Calculated properties

formula; symmetry; system; method; remark; MLIP energy of adjacent coadsorbed H₂ fragments (MLIP-relaxed structures) [eV]
Co3Ni2BeGe3; P63/mcm; (10-10) surface; PET-MAD, on structures that it relaxed and DFT didn't; on (10−10), next to Co and Ni; -0.05